DFT results

crystal & space group & case & theory & remark & result \\
\hline
intermetallic NbMo$_{4}$Cr & #123 & (110) facet, 8.8 Å thin film & r2SCAN meta-GGA & - & average DOS within approximately ±0.2 eV of the Fermi level 0.802 states/eV per atom \\
intermetallic MgSc$_{4}$PdCu$_{2}$ & #166 & (11$\bar{2}$0) facet, 7.0 Å thin film & r2SCAN meta-GGA & - & average DOS within approximately ±0.2 eV of the Fermi level 0.999 states/eV per atom \\
intermetallic Au$_{2}$CuZn$_{4}$ & #166 & (0001) facet, 13.6 Å thin film & r2SCAN meta-GGA & - & average DOS within approximately ±0.2 eV of the Fermi level 0.255 states/eV per atom \\
ZrTe$_{2}$ (zirconium ditelluride) & #186 & nanosheet, 3-layer-thick film & rev-vdW-DF2 & - & average DOS within approximately ±0.2 eV of the Fermi level 0.343 states/eV per atom \\
NpS (neptunium monosulfide) & #225 & (001) facet, 8.1 Å thin film & MVS & - & average DOS within approximately ±0.2 eV of the Fermi level 1.400 states/eV per atom; spin polarization near the Fermi level 77.36 %; largest local spin magnetic moment μ$_{spin}$ 3.858 Bohr magnetons \\
intermetallic Rh$_{3}$Zn$_{2}$Al & #65 & (010) facet, 12.6 Å thin film & EV93 & - & average DOS within approximately ±0.2 eV of the Fermi level 0.445 states/eV per atom \\
intermetallic Fe$_{2}$Al & #139 & - & HISS & - & average DOS within approximately ±0.2 eV of the Fermi level 0.207 states/eV per atom; spin polarization near the Fermi level -0.20 %; largest local spin magnetic moment μ$_{spin}$ 2.955 Bohr magnetons \\
intermetallic Ag$_{5}$Cu$_{4}$ & #157 & (10$\bar{1}$0) facet, 8.3 Å thin film & DFT (PBEsol) & doubtful & average DOS within approximately ±0.2 eV of the Fermi level 0.285 states/eV per atom \\
intermetallic Sc$_{4}$RuCu$_{2}$Ga & #166 & (10$\bar{1}$0) facet, 3.9 Å thin film & HSE06 hybrid DFT & - & average DOS within approximately ±0.2 eV of the Fermi level 0.536 states/eV per atom \\
ε-dititanium nitride & #136 & (101) facet, 5.1 Å thin film & DFT (PBEsol) & - & average DOS within approximately ±0.2 eV of the Fermi level 1.060 states/eV per atom \\
Mg2Pd3As2 & C2/m & (100) surface, 9.5 Å film & r2SCAN meta-GGA & doubtful & average DOS within approximately ±0.2 eV of the Fermi level 0.485 states/eV per atom \\
Ti$_{2}$ZrMoSe$_{8}$ (titanium zirconium molybdenum selenide) & #12 & nanosheet, 1 layer thick & rVV10 & - & average DOS within approximately ±0.2 eV of the Fermi level 0.418 states/eV per atom; spin polarization near the Fermi level 18.95 %; largest local spin magnetic moment μ$_{spin}$ 1.217 Bohr magnetons \\
Fe5Pd7 & C2/m & (100) surface, 13.2 Å film & r2SCAN meta-GGA & - & average DOS within approximately ±0.2 eV of the Fermi level 0.680 states/eV per atom; spin polarization near the Fermi level -59.55 %; largest local spin magnetic moment μ$_{spin}$ 3.468 Bohr magnetons \\
D019 MoIr$_{3}$ & - & - & DFT (PBEsol) & - & average DOS within approximately ±0.2 eV of the Fermi level 0.580 states/eV per atom \\
intermetallic IrRhAl$_{4}$ & - & (010)-cut slab, about 7 Å thick, orientation given in the ordered crystal's axes, with cobalt in place of the outermost aluminum & HSE06 hybrid DFT & - & average DOS within approximately ±0.2 eV of the Fermi level 0.297 states/eV per atom; largest local spin magnetic moment μ$_{spin}$ 2.126 Bohr magnetons \\
Ba$_{2}$Cu$_{2}$BiS$_{5}$ (barium copper bismuth sulfide) & #12 & (010) facet, 6.0 Å thin film & r2SCAN+D3(BJ)-ATM & - & average DOS within approximately ±0.2 eV of the Fermi level 0.500 states/eV per atom \\